Calculated properties

| Formula | Symmetry | System | Method | Remark | Binding energy (positive if they attract) [eV] |
|---|---|---|---|---|---|
| Cu | Fm-3m | Si-H pair (Si on Cu's site and interstitial H), 108-site supercell, 3.99 Å apart, sharing 1 host neighbour, H beside 6 Cu | PBEsol on rescaled r2SCAN geometries | not checked against measurements | -0.007 |